DFT results

With DD-r²SCAN, we obtain for Mo at the Ti position (Mo_{Ti}) in tetragonal strontium titanate (net spin 1 μB at charge +1 and 2 μB at charge 0) (remark: depends on the cell's size; may include a distortion of the host itself) an E(+/0) - E_VBM of 2.91 eV and an E_CBM - E(+/0) of 0.84 eV.
With harmonic transition-state theory on optB88-vdW//rev-vdW-DF2, we obtain for the reaction Co(tmeda)Cl2* → Co(tmeda)Cl* + Cl* on Co/Si-terminated CoSi(100) precovered with 3.8 I per nm² (1.56 nm² cell, tmeda: tetramethylethylenediamine) (remark: the same calculation in rev-vdW-DF2 missed its lab check on clean surfaces' barriers; the search may have missed a lower arrangement of the layer; any barrier to entering the layer is left out; may be too fast, as any rise to the separated fragments isn't counted) a log10 of the probability of reaction per impinging gas molecule at 300 °C, provided the layer does not block it of 0.0.
Calculations on Rh(CH2CHCH2) adsorbed on Si-terminated MnP-structured RhSi(011) (b < a < c) precovered with 15.2 Si nm⁻² (1.58 nm² cell) with rev-vdW-DF2 (remark: this method missed its lab check on clean surfaces) yield a formation energy referenced to solid Rh and gas-phase CH4 and H2 of 1.46 eV and a change in adsorption energy relative to the clean surface (positive = weaker binding) of -0.64 eV.
Calculations on an O atom (bonded to 2 Ga and 2 Zn; 3.34 Å from the defect) at an O vacancy holding two H (charge 0; as two H on metals; the missing O was bonded to 4 Zn; nearest metals Zn at 1.6 Å, Zn at 1.8 Å, Zn at 2.3 Å, Zn at 2.6 Å and Zn at 3.4 Å) in Ga-Zn-O in the amorphous phase (Ga:Zn at. ratio 1:2) with LAK on r²SCAN geometries (remark: such values missed their lab check; a learned potential made the glass) yield a ¹⁷O NMR quadrupolar coupling parameter C_Q of -3.29 MHz.
Calculations on an In atom (neighbours O at 2.07, 2.08, 2.09 and 2.31 Å; H at 1.83 Å; nearest metal In at 3.28 Å; 1.83 Å from the defect) at an O vacancy holding one H (charge -1; as H on metal; the missing O was bonded to 3 In and 1 Ga; nearest metals Ga at 1.7 Å, In at 2.0 Å, In at 2.4 Å, In at 2.7 Å and In at 2.9 Å) in In-Ga-O in the amorphous phase (In:Ga at. ratio 1:1) with HSE06 on r²SCAN geometries (remark: such values missed their lab check, which had only other elements; a learned potential made the glass; the structure isn't a minimum in HSE06; it may ionize in a larger cell; metals trap two of the electrons, and in HSE06 such forms are almost never as stable as charge +1) yield a C_Q (e²qQ/h) of ¹¹⁵In of -196 MHz and an asymmetry parameter of the nuclear quadrupole interaction of 0.89.
Calculations on the HfSi(210) surface reaction SiHI* → SiH* + I* (Si-terminated slab, cell edges b < c < a) with rev-vdW-DF2 yield a Si-I separation at the saddle point for the dissociating bond of 3.46 Å, a magnitude of the TS imaginary frequency with the slab atoms held fixed of 31 1/cm, a net adsorbate charge at the transition state from Bader analysis of -0.83 e and a zero-point vibrational energy correction to the forward reaction barrier of -0.01 eV.
With HISS + one-dimensional multiphonon theory with HSE06 coupling, we obtain for a Ca–vacancy defect pair (Ca_{Al}–Vac_{Al}) in 2H-aluminum nitride (net spin 0 μB at charge 0 and 1 μB at charge -1) (remark: a lower electronic state was found; from an extrapolated curve; other routes probably dominate; such values missed their lab check badly, and real capture can be far faster) a direct multiphonon hole capture cross-section at 300 K, charge state -1 of 1.7e-18 cm².
Calculations on Y-substituted polar orthorhombic Hf0.75Zr0.25O2 with Y on 12.5% of cation sites and 3.12% of the O sites vacant to compensate it (stress-free, one quasi-random Hf21Zr7Y4O62 cell) with r²SCAN+rVV10 (remark: not checked against measurements) yield a mean electronic dielectric constant of 4.66.
Calculations on an O atom (neighbours Ga at 1.81 Å (which has 3 O), Ga at 1.88 Å (5 O), In at 2.12 Å (5 O); 2.1 Å from the defect) at an O vacancy with one H 3.6 Å away (charge -1; as H on metal; the missing O was bonded to 1 In, 2 Ga and 1 Zn; the metals nearest to the vacant site are Ga at 1.3 Å, In at 1.7 Å, Zn at 2.7 Å, Ga at 3.1 Å and Zn at 3.3 Å) in amorphous multicomponent oxide with In, Ga and Zn cations in a mole ratio of 2:1:3 with HSE06 ΔSCF on r²SCAN geometries (remark: not checked against measurements; a learned potential made the glass; metals trap two of the electrons, and in HSE06 such forms are almost never as stable as charge +1; without the cell's charged background, about 0.2 eV higher per unit of positive charge) yield a XPS chemical shift ΔE_b of the O 1s level relative to its mean in the defect-free film of -0.15 eV.
With rev-vdW-DF2, we obtain for the reaction Rh(C2H4)2(acac)* → Rh(C2H4)2* + acac* on Rh(211) precovered with 5.6 Al per nm² (1.78 nm² cell, acac: acetylacetonate) a Rh-O separation at the saddle point for the dissociating bond of 2.61 Å, a magnitude of the TS imaginary frequency with the slab atoms held fixed of 45 1/cm, a net adsorbate charge at the transition state from Bader analysis of -1.60 e and a zero-point vibrational energy correction to the forward reaction barrier of -0.07 eV.
Calculations on the band of the bend of CH bonded to two C and Hf (the 2nd highest in wavenumber of 6 such; 2 modes per cell) at the reacting site before the step O-Hf(C5H5)2Cl* + H2O → O-Hf(C5H5)2(OH)* + HCl (earlier: HfCp2Cl2 binds at O-H and loses Cl as HCl) on Q³ α-cristobalite SiO2(101) surface (4.9 SiOH nm⁻²) (1.6 nm² cell) with PBEsol (remark: such values missed their lab check in r2SCAN+rVV10) yield an intensity-weighted mean harmonic frequency of 1229 1/cm.
Calculations on monoclinic (P21/c) HfO2 with Sc on 12.5% of the cation sites and W on 6.25% of the cation sites (stress-free, one quasi-random Hf26Sc4W2O64 cell) with PBEsol (remark: not checked against measurements) yield a mean electronic dielectric constant of 5.15.
Calculations on N on O's site next to interstitial H in beta-Ga2O3 (C2/m) (on the O site with 3 Ga neighbours at a mean 1.87 Å, net spin 1 μB at charge +1 and 0 μB at charge 0, in a metastable form at charge +1) with HSE06 (remark: one charge is never the lowest (negative U); the host also self-traps holes; such energies were too low in their lab check) yield a vertical photoionisation energy for hole release from charge state +1 of 1.99 eV.
Calculations on an O atom (bonded to 3 In and 1 Zn; 2.97 Å from the defect) at an O vacancy (charge +2; the missing O was bonded to 4 In; nearest metals In at 2.2 Å, In at 2.2 Å, In at 2.4 Å, In at 2.4 Å and In at 3.0 Å) in In-Zn-O in the amorphous phase (In:Zn at. ratio 5:1) with r²SCAN (remark: such values missed their lab check; a learned potential made the glass) yield a ¹⁷O NMR quadrupolar coupling parameter C_Q of 4.01 MHz and an asymmetry parameter of the nuclear quadrupole interaction of 0.63.
With harmonic transition-state theory on r²SCAN+rVV10//rev-vdW-DF2, we obtain for the reaction Ru(cyclo[C(CH(CH2)(CH3))CHCHC(CH3)CHCH])(chd)* → Ru(chd)* + cyclo[C(CH(CH2)(CH3))CHCHC(CH3)CHCH]* on Ru(10-15) (chd: 1,3-cyclohexadiene) (remark: the same calculation in rev-vdW-DF2 missed its lab check on barriers; an adsorbate's ring lies on the surface, and has nearly left its metal; the barrier may be too low, as DFT didn't follow the whole path) a 200 °C forward rate constant, log10(k/s⁻¹) of 11.7, a 300 °C forward rate constant, log10(k/s⁻¹) of 11.9 and a 400 °C forward rate constant, log10(k/s⁻¹) of 12.1.
Calculations on Cl diffusion along the Σ17 (530)[001] symmetric tilt grain boundary in bcc Mo with PBEsol (remark: the same calculation in r2SCAN missed its lab check) yield an Arrhenius activation energy for diffusion along [001], including any point-defect formation term of 1.49 eV, an Arrhenius activation energy for diffusion along [3-50], including any point-defect formation term of 2.49 eV, an activation energy in the easiest direction minus the bulk value of -1.67 eV and a difference between grain-boundary and bulk activation energies plus segregation energy (lowest-barrier direction) of -3.37 eV.